Computed values

At the HSE06 level, a (1 0 0) slab of PdAg3 in Pmmn (4.7-Å-thick slab) shows a work function Φ of 4.68 eV. At the BEEF-vdW level, the (110) surface of MoRhPt in I4mm (7.7 Å film) shows a work function Φ of 5.05 eV. At the r2SCAN level, a (1 0 0) slab of Ca6ZnGa in I4/mmm (7.8-Å-thick slab) shows a work function Φ of 2.97 eV. According to r2SCAN, a (110) thin film of TiNb (approx. thickness 14 Å, Fe instead of the outermost Nb) (remark: doubtful) has a work function Φ of 3.92 eV.